LiMgPtIn (F-43m) / DFT (r2SCAN) / magnetic moment per atom: 0.00 Bohr magnetons per atom